{"compound": "Mg3CdTe4", "space_group": "P-43m", "system": "interstitial Cl, an ordered alloy", "method": "HSE06", "remark": "the guest may have taken a host atom's site", "distance from the Cl atom to its nearest neighbour, Mg (charge +1) [Å]": 2.48}